Within MACE-MPA-0 (machine-learned potential), a (010) slab of beta-TaNO (space group No. 14) (t_film = 5.0 Å) is found to have a surface energy of 2.64 J/m². Within r²SCAN+D3(BJ), the (11-20) surface of 2H-ScCuO2 (space group P63/mmc) (8.1 Å film) is found to have a surface energy of 1.44 J/m². In the lab, Si3N4 (phase not stated) shows a mean surface energy of 1.8 J/m² (clean powder surface). A (0001) slab of β-Si3N4 (t_film = 7.3 Å) was studied in MACE-MPA-0 (machine-learned potential), where its surface energy equals 2.74 J/m². As measured, Fe (Im-3m) has a mean surface energy of 2 J/m² (rounded value). Within PW91, a (111) slab of bcc Fe (t_film = 12.2 Å) (remark: doubtful: it includes the strain energy of another functional's geometry) is found to have a surface energy of 2.92 J/m². Within DFT-r2SCAN, a (11-20) slab of TiAlN2 (space group No. 156) (t_film = 7.9 Å) (remark: doubtful: it includes the strain energy of another functional's geometry) is found to have a surface energy of 1.76 J/m². A (110) slab of MgNi2Ga (space group No. 225) (t_film = 8.3 Å) was studied in r²SCAN+rVV10 (remark: doubtful: it includes the strain energy of another functional's geometry), where its surface energy equals 1.53 J/m². A (110) slab of double perovskite Ba2CaMoO6 (t_film = 5.9 Å) was studied in PW91 (remark: doubtful: it includes the strain energy of another functional's geometry), where its surface energy equals 0.89 J/m². A (0001) slab of hexagonal CrSi2 (t_film = 6.4 Å) was studied in DFT-PBE (remark: doubtful), where its surface energy equals 1.91 J/m².